Mg2LaNi [Cmcm] by r²SCAN → density of electronic states g(E) within roughly 0.4 eV on either side of the Fermi level 0.588 states/eV per atom
L10 MnPt by PBEsol (remark: not the ground state) → density of electronic states g(E) within roughly 0.4 eV on either side of the Fermi level 0.676 states/eV per atom, spin polarization around the Fermi energy 1.10 %, highest spin magnetic moment among all atomic sites 3.729 μ_B; vs expt.: ordered moment 4.3 μB (for Mn, atomically ordered)